Calculated properties

ordered BiSbSeS0.5Te1.5, 2D form / DFT (r2SCAN) / ΔE_mix vs. isostructural 2D Bi2Sb2Se3Te3 and 2D Bi2Sb2S3Te3 -1.154 meV atom⁻¹